* ordered CdTe0.5Se0.5 (space group P3m1): the study of doping limits (r²SCAN+rVV10, against HSE06's band edges) p-type Fermi level limit above Ev -0.43 eV, CBM energy minus n-type Fermi-level pinning energy -0.75 eV